Crystal	Case	Theory	Remark	Change in E_ads with respect to the pristine surface (positive = less strongly bound) [eV]
atomic O adsorbed on Ru(10-15) precovered with 1.8 PhEt per nm²	1.69 nm² cell, PhEt: ethylbenzene	rev-vdW-DF2	this method missed its lab check on clean surfaces; the clean surface's cell may differ in width	-0.10
SiH3SiHSiH3 adsorbate on a CoSi(100) slab with Co/Si termination and 1.9 preadsorbed C5H5 per nm²	A = 1.56 nm²	optB88-vdW//rev-vdW-DF2	the same calculation in rev-vdW-DF2 missed its lab check on clean surfaces; the clean surface's cell may differ in width	0.27
HI adsorbed on Al-terminated θ-CuAl2(001) precovered with 19.2 H per nm²	1.46 nm² cell	optB88-vdW//rev-vdW-DF2	the same calculation in rev-vdW-DF2 missed its lab check on clean surfaces; the surface itself rearranges; an adsorbed state may be short-lived	0.09
Al(CH3)3 on the (110) surface of molybdenum precovered with 4.5 N(CH3)2 species per nm²	A = 1.12 nm²	RPBE//rev-vdW-DF2	the same calculation in rev-vdW-DF2 missed its lab check on clean surfaces; an adsorbed state may be short-lived; it binds differently on the clean surface	0.81
CH3O adsorbed on Rh(211) precovered with 1.7 (MeCp) per nm²	1.78 nm² cell	rev-vdW-DF2	this method missed its lab check on clean surfaces; the layer has a lower arrangement that the search missed; the clean surface's cell may differ in width	0.09
AlH(CH3)2 adsorbed on Al-terminated RuAl(100) precovered with 2.5 Me-amd per nm²	1.61 nm² cell, Me-amd: N,N'-dimethylacetamidinate	r2SCAN+rVV10//rev-vdW-DF2	the same calculation in rev-vdW-DF2 missed its lab check on clean surfaces; the clean surface's cell may differ in width	0.22
SiH3Cl adsorbed on Si-terminated MnP-type RhSi(011) (axes b < a < c) precovered with 4.4 PF3 per nm²	1.58 nm² cell	rev-vdW-DF2	this method missed its lab check on clean surfaces; an adsorbed state may be short-lived; it binds differently on the clean surface	0.33
Ti(CH3)Cl3 adsorbate on the aluminum-terminated (110) face of Al3Ti already covered by 17.1 additional aluminum atoms per square nanometer	A = 1.4 nm²	optB88-vdW//rev-vdW-DF2	the same calculation in rev-vdW-DF2 missed its lab check on clean surfaces; the clean surface was searched harder than the layer; it binds differently on the clean surface	1.66
(CH3)3CNH2 on Ir(111) in the presence of preadsorbed acac (3.1 ligands/nm²)	1.61 nm² cell, acac: acetylacetonate	optB88-vdW//rev-vdW-DF2	the same calculation in rev-vdW-DF2 missed its lab check on clean surfaces; the layer rearranges into a higher form than its reference, and a lower one may exist; the layer has a lower arrangement that the search missed; the search may have missed a lower arrangement of the layer; the clean surface's cell may differ in width	1.18